Calculated properties

r2SCAN+rVV10 gives Ge2H6 adsorbed on Si(110), with one H on each top Si atom (1.25 nm² cell) a closest approach of the molecule's Ge to any surface H atom of 2.97 angstrom.